Calculated properties

interstitial O at an asymmetric Σ75 (3 -4 0)/(2 -11 10) GB in fcc Cu, 52.2°, ML-potential energy ranking 2 of 96 (1 = lowest energy), solute loading 1.04 atoms per nm² / PBEsol (remark: not checked against measurements) / segregation energy relative to the most stable bulk Cu site (negative = bound) -1.19 eV